Computed values

[WF6]⁻ dissolved in water, octahedrally coordinated, doublet spin state by B3LYP-D4/C-PCM with no outer waters -> length of the shortest W–F bond 1.901 Å, longest W–F bond length 1.922 Å